Calculated properties

HfO2 (amorphous, 6.7 surface OH per nm²), O atom (in ClOS; bonded to S, and to Hf of the surface) of reacted SOCl2 (split into ClO2S (with O from the slab, on Hf) and Cl (on Hf)), adsorption density 0.84 nm⁻²
functional: r2SCAN+rVV10
remark: one small patch, and a learned potential made the glass; other products may be lower
O-S bond distance: 1.52 Å
r(O_ads–Hf_surf): 2.16 Å
height above the topmost non-hydrogen atom of the adsorbate-free surface: -1.3 Å